Crystal	Symmetry	Method	ε(0)
NaDyCu<sub>6</sub>O<sub>8</sub>	Pm-3, #200	r2SCAN+U, with PBEsol+U's ε∞	14.3
CaMg<sub>2</sub>Al<sub>6</sub>O<sub>12</sub>	P-6, #174	HSE	13.2